compound	symmetry	case	method	result
InAuSb2	P-4m2	on the lattice of InGaSb2	r²SCAN	density of states within about 0.2 eV of the Fermi level 0.518 states/eV per atom
InZnBa	C2/m	-	PBEsol	longitudinal speed of sound in a polycrystal 2.864 km/s; transverse speed of sound in a polycrystal 1.569 km/s; elastic Debye temperature 172.2 K
SrSnSSe	P4/mmm	-	PBEsol	lowest optical phonon at the zone centre (negative if imaginary) -104.3 cm⁻¹
Sc₂C	P3̄m1	under biaxial strain of +0.5% in the (0001) plane	PBEsol	volume 17.7 Å³/atom